[HSE06 on r²SCAN geometries] a-InGaZnO (In:Ga:Zn = 5:1:6), Zn atom (bonded to 5 O; to 4 O without the defect; 3.67 Å from the defect) at an O vacancy (charge 0; the missing O was bonded to 4 In; nearest metals In at 1.5 Å, In at 2.1 Å, In at 2.2 Å, In at 2.6 Å and Zn at 3.7 Å) (remark: such values missed their lab check; a learned potential made the glass): zinc-67 quadrupolar coupling C_Q = -23.3 MHz
[LAK on r²SCAN geometries] amorphous InGaZnO4 (cooled at 3 K/ps), Zn atom (bonded to 4 O; 2.53 Å from the defect) at interstitial H (charge -1; as a hydroxyl; nearest metals Ga at 2.4 Å, Ga at 2.5 Å, Zn at 2.5 Å, Ga at 2.8 Å and In at 2.8 Å) (remark: such values missed their lab check; a learned potential made the glass; the structure isn't a minimum in HSE06; metals trap two of the electrons, and in HSE06 such forms are almost never as stable as charge +1; includes a lasting rearrangement of the glass; the sign means little, as η is near 1): zinc-67 quadrupolar coupling C_Q = 23.9 MHz
[r2SCAN] amorphous In-Zn oxide (In:Zn = 1:1), Zn atom (bonded to 4 O; 2.39 Å from the defect) at interstitial H (charge -1; as a hydroxyl; nearest metals Zn at 2.4 Å, Zn at 2.6 Å, Zn at 2.7 Å, Zn at 2.7 Å and Zn at 2.9 Å) (remark: such values missed their lab check; a learned potential made the glass; it may ionize in a larger cell; metals trap two of the electrons, and in HSE06 such forms are almost never as stable as charge +1; includes a lasting rearrangement of the glass): zinc-67 quadrupolar coupling C_Q = 17.7 MHz, EFG tensor asymmetry = 0.58
[r2SCAN] a-InGaZnO (In:Ga:Zn = 1:1:4), Zn atom (bonded to 4 O; 2.68 Å from the defect) at interstitial H (charge -1; as H on metal; nearest metals Zn at 1.7 Å, Zn at 1.8 Å, Zn at 2.2 Å, Zn at 2.7 Å and Zn at 2.9 Å) (remark: such values missed their lab check; a learned potential made the glass; usually not the lowest form at this charge): zinc-67 quadrupolar coupling C_Q = 22.8 MHz, EFG tensor asymmetry = 0.74
[HSE06 on r²SCAN geometries] a-InGaZnO (In:Ga:Zn = 2:1:2), Zn atom (with a share of the trapped electrons; neighbours O at 1.99, 2.06 and 2.14 Å; nearest metal Zn at 2.50 Å; 1.78 Å from the defect) at an O vacancy (charge 0; the missing O was bonded to 1 In, 1 Ga and 2 Zn; nearest metals Zn at 1.6 Å, Ga at 1.8 Å, Zn at 1.8 Å, In at 2.9 Å and Zn at 3.4 Å) (remark: such values missed their lab check; a learned potential made the glass): zinc-67 quadrupolar coupling C_Q = 21.1 MHz, EFG tensor asymmetry = 0.45
[r2SCAN] a-InGaZnO (In:Ga:Zn = 1:3:6), Zn atom (bonded to 4 O at 1.91 to 2.11 Å), undefected host, quenched structure no. 2 (remark: such values missed their lab check; a learned potential made the glass; the sign means little, as η is near 1): zinc-67 quadrupolar coupling C_Q = 18.4 MHz, EFG tensor asymmetry = 0.98
[HSE06 on r²SCAN geometries] a-InGaZnO (In:Ga:Zn = 2:1:3), Zn atom (bonded to 4 O; to 5 O without the defect; 2.48 Å from the defect) at an O vacancy (charge +2; the missing O was bonded to 2 In and 2 Zn; nearest metals Zn at 2.5 Å, Zn at 2.5 Å, In at 2.5 Å, In at 3.0 Å and Zn at 3.1 Å) (remark: such values missed their lab check; a learned potential made the glass): zinc-67 quadrupolar coupling C_Q = 27.5 MHz
[HSE06 on r²SCAN geometries] amorphous In-Ga-Zn oxide (In:Ga:Zn = 1:2:1), Zn atom (bonded to 4 O; 3.39 Å from the defect) at an O vacancy (charge 0; the missing O was bonded to 3 Ga; nearest metals Ga at 1.5 Å, Ga at 1.7 Å, Ga at 2.6 Å, Ga at 3.4 Å and Zn at 3.4 Å) (remark: such values missed their lab check; a learned potential made the glass; the sign means little, as η is near 1): zinc-67 quadrupolar coupling C_Q = 24.6 MHz
[r2SCAN] a-InGaZnO (In:Ga:Zn = 5:1:3), Zn atom (bonded to 4 O; to 5 O without the defect; 3.58 Å from the defect) at interstitial H (charge +1; as a hydroxyl; nearest metals Zn at 2.4 Å, In at 2.7 Å, Ga at 2.8 Å, In at 2.8 Å and Zn at 3.0 Å) (remark: such values missed their lab check; a learned potential made the glass): zinc-67 quadrupolar coupling C_Q = 15.2 MHz, EFG tensor asymmetry = 0.87
[LAK on r²SCAN geometries] a-InGaZnO (In:Ga:Zn = 2:1:1), Zn atom (bonded to 4 O at 1.92 to 2.10 Å), undefected host, quenched structure no. 1 (remark: such values missed their lab check; a learned potential made the glass): zinc-67 quadrupolar coupling C_Q = -24.1 MHz
[r²SCAN with semicore states] a-InZnO (In:Zn = 1:5), Zn atom (bonded to 5 O at 1.94 to 2.41 Å), undefected host, quenched structure no. 2 (remark: such values missed their lab check; a learned potential made the glass; the sign means little, as η is near 1): zinc-67 quadrupolar coupling C_Q = 23.0 MHz
[LAK on r²SCAN geometries] amorphous Ga-Zn oxide (Ga:Zn = 1:5), Zn atom (bonded to 4 O; to 3 O without the defect; 3.25 Å from the defect) at an O vacancy (charge +2; the missing O was bonded to 4 Zn; nearest metals Zn at 1.9 Å, Zn at 2.4 Å, Zn at 2.7 Å, Zn at 2.8 Å and Ga at 3.1 Å) (remark: such values missed their lab check; a learned potential made the glass; includes a lasting rearrangement of the glass): zinc-67 quadrupolar coupling C_Q = 19.2 MHz
[HSE06 on r²SCAN geometries] a-InGaZnO (In:Ga:Zn = 1:1:2), Zn atom (bonded to 4 O; 3.56 Å from the defect) at an O vacancy (charge +2; the missing O was bonded to 1 In and 3 Zn; nearest metals Zn at 2.0 Å, Zn at 2.0 Å, Zn at 2.3 Å, In at 2.4 Å and In at 3.3 Å) (remark: such values missed their lab check; a learned potential made the glass; includes a lasting rearrangement of the glass): zinc-67 quadrupolar coupling C_Q = 13.1 MHz
[r2SCAN] a-InGaZnO (In:Ga:Zn = 4:2:3), Zn atom (bonded to 4 O; 2.67 Å from the defect) at an O vacancy holding one H (charge +1; as H on metal; the missing O was bonded to 2 In and 1 Ga; nearest metals Ga at 1.7 Å, In at 2.2 Å, In at 2.3 Å, Zn at 2.7 Å and Zn at 3.5 Å) (remark: such values missed their lab check; a learned potential made the glass): zinc-67 quadrupolar coupling C_Q = 19.5 MHz, EFG tensor asymmetry = 0.61
[r²SCAN with semicore states] amorphous In-Zn oxide (In:Zn = 5:1), Zn atom (bonded to 4 O at 1.93 to 2.10 Å), defect-free, quenched sample 2 (remark: such values missed their lab check; a learned potential made the glass; the sign means little, as η is near 1): zinc-67 quadrupolar coupling C_Q = 10.6 MHz
[r2SCAN] a-InZnO (In:Zn = 1:3), Zn atom (with a share of the trapped electrons; neighbours O at 1.97, 1.97 and 2.07 Å; nearest metal Zn at 2.52 Å; 2.16 Å from the defect) at interstitial H (charge -1; as a hydroxyl; nearest metals Zn at 2.2 Å, Zn at 2.4 Å, Zn at 2.4 Å, Zn at 2.4 Å and Zn at 2.4 Å) (remark: such values missed their lab check; a learned potential made the glass; it may ionize in a larger cell; metals trap two of the electrons, and in HSE06 such forms are almost never as stable as charge +1): zinc-67 quadrupolar coupling C_Q = 27.5 MHz, EFG tensor asymmetry = 0.16
[LAK on r²SCAN geometries] a-InGaZnO (In:Ga:Zn = 4:1:1), Zn atom (bonded to 4 O at 1.92 to 2.04 Å), undefected host, quenched structure no. 1 (remark: such values missed their lab check; a learned potential made the glass): zinc-67 quadrupolar coupling C_Q = -17.0 MHz
[LAK on r²SCAN geometries] a-InGaZnO (In:Ga:Zn = 1:4:1), Zn atom (bonded to 4 O at 1.92 to 2.29 Å), undefected host, quenched structure no. 1 (remark: such values missed their lab check; a learned potential made the glass): zinc-67 quadrupolar coupling C_Q = 34.0 MHz
[LAK on r²SCAN geometries] a-InGaZnO (In:Ga:Zn = 3:1:1), Zn atom (bonded to 4 O; 2.52 Å from the defect) at interstitial H (charge -1; as a hydroxyl; nearest metals Zn at 2.3 Å, Zn at 2.5 Å, In at 2.5 Å, In at 2.8 Å and Ga at 3.0 Å) (remark: such values missed their lab check; a learned potential made the glass; metals trap two of the electrons, and in HSE06 such forms are almost never as stable as charge +1; includes a lasting rearrangement of the glass): zinc-67 quadrupolar coupling C_Q = 29.5 MHz
[r2SCAN] a-InGaZnO (In:Ga:Zn = 3:1:2), Zn atom (bonded to 4 O; 3.18 Å from the defect) at interstitial H (charge -1; as H on metal; nearest metals Ga at 1.6 Å, In at 2.2 Å, Zn at 3.2 Å, Zn at 3.3 Å and Zn at 3.3 Å) (remark: such values missed their lab check; a learned potential made the glass; usually not the lowest form at this charge): zinc-67 quadrupolar coupling C_Q = -7.3 MHz, EFG tensor asymmetry = 0.52
[LAK on r²SCAN geometries] a-InGaZnO (In:Ga:Zn = 1:3:2), Zn atom (bonded to 4 O; 3.42 Å from the defect) at interstitial H (charge -1; as H on metal; nearest metals Zn at 1.8 Å, In at 1.9 Å, Ga at 2.7 Å, In at 3.2 Å and Ga at 3.2 Å) (remark: such values missed their lab check; a learned potential made the glass; usually not the lowest form at this charge): zinc-67 quadrupolar coupling C_Q = -23.1 MHz
[HSE06 on r²SCAN geometries] a-InZnO (In:Zn = 1:2), Zn atom (bonded to 3 O and 1 H; to 4 O without the defect; 1.69 Å from the defect) at an O vacancy holding one H (charge -1; as H on metal; the missing O was bonded to 1 In and 3 Zn; nearest metals In at 1.9 Å, Zn at 1.9 Å, Zn at 2.3 Å, Zn at 2.4 Å and Zn at 3.6 Å) (remark: such values missed their lab check; a learned potential made the glass; it may ionize in a larger cell; metals trap two of the electrons, and in HSE06 such forms are almost never as stable as charge +1): zinc-67 quadrupolar coupling C_Q = 11.2 MHz
[HSE06 on r²SCAN geometries] a-GaZnO (Ga:Zn = 5:1), Zn atom (bonded to 4 O at 1.90 to 1.98 Å), undefected host, quenched structure no. 1 (remark: such values missed their lab check; a learned potential made the glass): zinc-67 quadrupolar coupling C_Q = -13.3 MHz